DFT results

- SiH2(CH3)2* fragmentation step giving SiH2CH3* + CH3* on an Cu(111) slab: RPBE//rev-vdW-DF2 (remark: only an estimate, as no saddle converged) energy of the transition state relative to the gas-phase reactant 1.55 eV